Within hybrid DFT (HSE06), carbon in an interstitial position next to fluorine in an interstitial position in elemental silicon (Si) (charge 0, spin 1/2, about Cs symmetry, nucleus: Si with 1 C at 1.85 Å and 3 Si at 2.34 to 2.46 Å, 1.85 Å from the atom with the most spin) (remark: sensitive to the k-mesh) is found to have a net spin on the atom (in its Voronoi cell) of 0.008 electrons, a net s spin on the atom (in its PAW sphere) of -0.004 electrons, a net p spin on the atom (in its PAW sphere) of -0.012 electrons and a net d spin on the atom (in its PAW sphere) of 0.011 electrons.